Calculated properties

crystal	symmetry	system	method	remark	result
Ba2GeSe2S2	P2_1/m	-	MACE-MPA-0 (machine-learned potential)	-	highest Γ-point phonon frequency of the simulation cell 343.2 cm^-1
ordered In0.5Ga0.5N	P3m1	neutral N_i, 36-atom cell, chemical potentials of the pure elements	MACE-MPA-0 (machine-learned potential)	-	defect formation energy 2.4 eV
Sn2GeSSe5	Cm	ultrathin sheet, layer number N = 1	PET-OMat-S+D3(BJ) (machine-learned potential)	-	formation energy per atom -0.2 eV/atom
ordered BiSbSe0.5Te2.5	-	neutral Te_Bi in a sheet, 20-atom cell, chemical potentials of the pure elements	r²SCAN+rVV10	doubtful: it includes the strain energy of another functional's geometry	defect formation energy 1.3 eV
MoP	P-6m2	-	RPBE	doubtful: it includes the strain energy of another functional's geometry	formation energy per atom -0.6 eV/atom
PtSi2C2Sn	Imm2	(010) surface, 8.1 Å film	GGA-PBE	-	electron work function 5.0 eV
α-TiBr3	-	-	rev-vdW-DF2	-	theoretical maximum gap around the Fermi energy 1.502 eV; theoretical electronic gap between occupied and empty levels 0.000 eV
CSi5	C2/m	B_Si (site 1 of 3), B doping level: 10%	vdW-DF-cx	-	average DOS within approximately ±0.4 eV of the Fermi level 0.143 states/eV per atom
Si3CGe2	I-4m2	Sb_Ge, Sb doping level: 10%	GGA-PBEsol	-	average DOS within approximately ±0.4 eV of the Fermi level 0.168 states/eV per atom
TaMoS4	P-6m2	N substituting for S (next to 3 Ta), 1 in 16	PBE+D3(BJ)	-	cell parameter a 3.211 Å; c lattice constant 12.03 Å; average distance from the impurity site to the 3 nearest atoms 2.018 Å; per-atom volume change ΔV/V0 -0.824 %
fluorite-type CoSi2	Fm-3m	(110) surface, 15.0 Å film	PW91	doubtful: it includes the strain energy of another functional's geometry	specific surface energy 1.7 J m-2
PtNi	P-6m2	(11-20) surface, d_slab = 5.4 Å	GGA-PBE	-	electron work function 5.0 eV